{"compound": "Cr(NH3)4(OH)Cl2·2H2O", "space_group": "P-1, No. 2", "method": "r²SCAN+U+rVV10", "number of 2p electrons per oxygen atom in filled states": 5.0, "DOS-weighted average of E − E_VBM over occupied O 2p states [eV]": -3.74, "number of 3p electrons per chlorine atom in filled states": 5.7, "DOS-weighted average of E − E_VBM over occupied Cl 3p states [eV]": -1.16}
{"compound": "ScRh4Ge2", "space_group": "Pnma, No. 62", "method": "r2SCAN meta-GGA", "number of 3d electrons per scandium atom in filled states": 1.7, "centre of gravity of the occupied Sc 3d states with respect to the Fermi energy [eV]": -2.58, "number of 4d electrons per rhodium atom in filled states": 8.4, "centre of gravity of the occupied Rh 4d states with respect to the Fermi energy [eV]": -2.76, "number of 4s electrons per germanium atom in filled states": 1.3, "centre of gravity of the occupied Ge 4s states with respect to the Fermi energy [eV]": -9.89}
{"compound": "alpha-potassium gadolinium tungstate", "method": "r2SCAN meta-GGA", "number of 5d electrons per tungsten atom in filled states": 3.1, "DOS-weighted average of E − E_VBM over occupied W 5d states [eV]": -3.98, "number of 2p electrons per oxygen atom in filled states": 4.8, "DOS-weighted average of E − E_VBM over occupied O 2p states [eV]": -2.23}
{"compound": "CaIrPN", "space_group": "P4/nmm, No. 129", "method": "r2SCAN meta-GGA", "number of 5d electrons per iridium atom in filled states": 8.1, "centre of gravity of the occupied Ir 5d states with respect to the Fermi energy [eV]": -4.23, "number of 3p electrons per phosphorus atom in filled states": 2.9, "centre of gravity of the occupied P 3p states with respect to the Fermi energy [eV]": -6.54, "number of 2p electrons per nitrogen atom in filled states": 4.5, "centre of gravity of the occupied N 2p states with respect to the Fermi energy [eV]": -4.05}
{"compound": "VMnPd3", "space_group": "C2/c, No. 15", "method": "r2SCAN meta-GGA", "number of 3d electrons per vanadium atom in filled states": 3.8, "centre of gravity of the occupied V 3d states with respect to the Fermi energy [eV]": -1.67, "number of 3d electrons per manganese atom in filled states": 5.5, "centre of gravity of the occupied Mn 3d states with respect to the Fermi energy [eV]": -3.06, "number of 4d electrons per palladium atom in filled states": 9.3, "centre of gravity of the occupied Pd 4d states with respect to the Fermi energy [eV]": -3.24}
{"compound": "Hf3Fe4As4", "space_group": "Pm", "method": "r2SCAN meta-GGA", "number of 5d electrons per hafnium atom in filled states": 3.3, "centre of gravity of the occupied Hf 5d states with respect to the Fermi energy [eV]": -3.14, "number of 3d electrons per iron atom in filled states": 6.8, "centre of gravity of the occupied Fe 3d states with respect to the Fermi energy [eV]": -2.78, "number of 4s electrons per arsenic atom in filled states": 1.5, "centre of gravity of the occupied As 4s states with respect to the Fermi energy [eV]": -12.33}
{"compound": "CrCo4Al5", "space_group": "P4/mmm", "method": "r2SCAN meta-GGA", "number of 3d electrons per chromium atom in filled states": 5.1, "centre of gravity of the occupied Cr 3d states with respect to the Fermi energy [eV]": -2.23, "number of 3d electrons per cobalt atom in filled states": 8.1, "centre of gravity of the occupied Co 3d states with respect to the Fermi energy [eV]": -2.11, "number of 3p electrons per aluminum atom in filled states": 2.3, "centre of gravity of the occupied Al 3p states with respect to the Fermi energy [eV]": -4.32}
{"compound": "KAmO2(CO3)", "space_group": "P6_3/mmc, No. 194", "method": "r2SCAN meta-GGA", "number of 2p electrons per carbon atom in filled states": 1.4, "DOS-weighted average of E − E_VBM over occupied C 2p states [eV]": -8.11, "number of 2p electrons per oxygen atom in filled states": 4.5, "DOS-weighted average of E − E_VBM over occupied O 2p states [eV]": -4.97}